First-principles data

Task: estimate the RPBE//rev-vdW-DF2 result for the reaction Ru(C2H5)Cp(CO)2* → Ru(C2H5)(CO)2* + (Cp)* on Ru(0001) precovered with 5.0 C2H5 per nm² (supercell area of 1.59 nm²) (remark: the layer rearranges into a higher form than its reference, and a lower one may exist; the search may have missed a lower arrangement of the layer; only an estimate, as no saddle converged; it binds differently on the clean surface; the clean surface's value is doubtful).
Answer: TS energy shift, covered minus clean surface, gas-referenced 3.36 eV